| crystal | space group | system | functional | mean atomic volume [Å³/atom] |
|---|---|---|---|---|
| tetragonal MgLaIrGe2 | I-4m2, No. 119 | +3.6% uniaxial deformation along [001] | PET-MAD-S 1.6 (machine-learned potential) | 19.8 |
| Cs4Tl4Te4SeS | P-1 | -0.75% biaxial strain in the (001) plane | r²SCAN | 42.9 |